According to r2SCAN+rVV10, iridium-193 Mössbauer spectra of Nb2IrSe6 (niobium iridium selenide) (C2/m, No. 12) has a δ(Ir) relative to metallic Ir of -1.03 mm/s. At the r²SCAN level, iridium-193 Mössbauer spectra of intermetallic IrZnGa4 (I4/mcm, No. 140) shows a δ(Ir) relative to metallic Ir of -0.19 mm/s. According to r²SCAN, iridium-193 Mössbauer spectra of intermetallic Ba2IrPtSn4 (Amm2, No. 38) has a δ(Ir) relative to metallic Ir of -0.36 mm/s. At the r2SCAN+rVV10 level, the 193Ir Mössbauer spectrum of Sr2IrZn (R3m) shows a δ(Ir) relative to metallic Ir of 1.46 mm/s. According to r²SCAN, iridium-193 Mössbauer spectra of InIrO4 (indium iridium oxide) (I41md, No. 109) has a δ(Ir) relative to metallic Ir of -0.26 mm/s. At the r²SCAN level, iridium-193 Mössbauer spectra of CaTiIr2Ge (calcium titanium iridium germanide) (I-4m2, No. 119) shows a δ(Ir) relative to metallic Ir of 1.77 mm/s. According to r²SCAN, iridium-193 Mössbauer spectra of Sc2IrSi (scandium iridium silicide) (Amm2, No. 38) has a δ(Ir) relative to metallic Ir of 1.93 mm/s. At the r²SCAN level, iridium-193 Mössbauer spectra of CoIrCuGe (cobalt iridium copper germanide) (F-43m, No. 216) shows a δ(Ir) relative to metallic Ir of -0.36 mm/s. According to r²SCAN, the 193Ir Mössbauer spectrum of Mg2Ir3Ge (R-3m) has a δ(Ir) relative to metallic Ir of 0.16 mm/s. According to r²SCAN, iridium-193 Mössbauer spectra of intermetallic V2Ir2Pd (P4/mbm, No. 127) has a δ(Ir) relative to metallic Ir of 1.87 mm/s. At the r²SCAN level, the 193Ir Mössbauer spectrum of Y3IrIn3Si2 (P-62m) shows a δ(Ir) relative to metallic Ir of 0.04 mm/s. According to r²SCAN, iridium-193 Mössbauer spectra of CaIrAs (calcium iridium arsenide) (Cmcm, No. 63) has a δ(Ir) relative to metallic Ir of -0.51 mm/s. According to r²SCAN, iridium-193 Mössbauer spectra of AcIrAsO (P4/nmm, No. 129) has a δ(Ir) relative to metallic Ir of -0.92 mm/s. According to r²SCAN, iridium-193 Mössbauer spectra of SrNiIrAs2 (strontium nickel iridium arsenide) (I-4m2, No. 119) has a δ(Ir) relative to metallic Ir of -0.38 mm/s. At the r²SCAN level, iridium-193 Mössbauer spectra of intermetallic Ti2IrPd (P4/mmm, No. 123) shows a δ(Ir) relative to metallic Ir of 1.46 mm/s. According to r²SCAN, the 193Ir Mössbauer spectrum of BaIr3Sn2 (P6/mmm) has a δ(Ir) relative to metallic Ir of -0.91 mm/s. At the r²SCAN level, iridium-193 Mössbauer spectra of intermetallic Y2IrAu (P4/mmm, No. 123) shows a δ(Ir) relative to metallic Ir of 1.62 mm/s. At the r²SCAN level, the 193Ir Mössbauer spectrum of BaSr2LaIr (P4/mmm) shows a δ(Ir) relative to metallic Ir of 3.02 mm/s. At the r²SCAN level, the 193Ir Mössbauer spectrum of Nb3Ir2In3 (P-62m) shows a δ(Ir) relative to metallic Ir of 1.14 mm/s. According to r²SCAN, iridium-193 Mössbauer spectra of FrIrF6 (francium iridium fluoride) (C2/m, No. 12) has a δ(Ir) relative to metallic Ir of -0.35 mm/s. At the r²SCAN level, iridium-193 Mössbauer spectra of VCrIrSi (vanadium chromium iridium silicide) (F-43m, No. 216) shows a δ(Ir) relative to metallic Ir of 0.62 mm/s and a quadrupole splitting ΔE_Q of Ir of 0.00 mm/s. According to r²SCAN, iridium-193 Mössbauer spectra of intermetallic Ca2Ni2Ir (C2/c, No. 15) has a δ(Ir) relative to metallic Ir of 1.89 mm/s. According to r²SCAN, iridium-193 Mössbauer spectra of honeycomb sodium iridate has a δ(Ir) relative to metallic Ir of -1.04 mm/s. At the r²SCAN level, the 193Ir Mössbauer spectrum of Zr2VIr3 (P63/mmc) shows a δ(Ir) relative to metallic Ir of 1.37 mm/s. According to r²SCAN, iridium-193 Mössbauer spectra of FrIrTeO6 (Imma, No. 74) has a δ(Ir) relative to metallic Ir of -0.22 mm/s. According to r²SCAN, iridium-193 Mössbauer spectra of intermetallic CoIr (Pmmn, No. 59) has a δ(Ir) relative to metallic Ir of 0.70 mm/s. At the r²SCAN level, iridium-193 Mössbauer spectra of Na3IrH6 (sodium iridium hydride) (Pnma, No. 62) shows a δ(Ir) relative to metallic Ir of 0.13 mm/s. According to r2SCAN+rVV10, iridium-193 Mössbauer spectra of La6IrPt2Br3 (lanthanum iridium platinum bromide) (C2/m, No. 12) has a δ(Ir) relative to metallic Ir of 3.85 mm/s. At the r²SCAN level, iridium-193 Mössbauer spectra of intermetallic Y2NiIr (Fm-3m, No. 225) shows a δ(Ir) relative to metallic Ir of 2.16 mm/s and a quadrupole splitting ΔE_Q of Ir of 0.00 mm/s. According to r2SCAN+rVV10, iridium-193 Mössbauer spectra of AuIrI4 (gold iridium iodide) (C2/c, No. 15) has a δ(Ir) relative to metallic Ir of -1.52 mm/s. According to r²SCAN, the 193Ir Mössbauer spectrum of Mg3IrCu2 (P-3m1) has a δ(Ir) relative to metallic Ir of 0.56 mm/s. At the r2SCAN+rVV10 level, iridium-193 Mössbauer spectra of RhIrSb6 (rhodium iridium antimonide) (C2/m, No. 12) shows a δ(Ir) relative to metallic Ir of -0.38 mm/s.